DFT results

[HSE06] CaLaAlO4 [Cmcm]: volume = 12.0 Å³ per atom
[RPBE] (100) ullmannite-type PdSSb surface [P213]: work function = 4.70 eV
[r2SCAN] GaPt15Si24 [P3m1], dilute Ga solute (remark: with the Ga on Si): heat of solution of the dopant = -0.66 eV, heat of solution of the dopant at saturation = -0.28 eV, change of volume by one atom of the dopant = 1.6 Å³, binding energy of the dopant with a vacancy = -0.19 eV
[r2SCAN] In7AlP8 [F-43m]: magnetic moment = 0.00 μB per atom
[r2SCAN] Pd2ZrSn [Fm-3m], (331) surface: work function = 4.37 eV
[RPBE] (100) Ge2Pt5 surface [C2/c] (remark: on (100), next to Ge and Pt): barrier to splitting gaseous O2 in RPBE = 0.60 eV, transition-state energy for splitting O2 in RPBE = 0.59 eV, energy of O2's fragments side by side in RPBE = -1.39 eV
[r2SCAN] (101) CoGaLu surface [Pnma] (remark: on (101), next to Co and Lu): energy of NH3's fragments side by side in r2SCAN = -2.52 eV
[r²SCAN+rVV10] (110) Bi5Cd2In surface [C2/m]: surface energy = 0.32 J/m²
[r2SCAN] B8CoRh18Zn10 [P4/mbm]: magnetic moment = 0.00 μB per atom
[r2SCAN] FeTe2Zr6 [P-62m]: bulk modulus = 115 GPa
[r²SCAN+rVV10] Cl6CsKPb2 [Amm2]: volume = 33.8 Å³ per atom
[r2SCAN] AgLi8O24Ta7 [P1]: volume = 10.5 Å³ per atom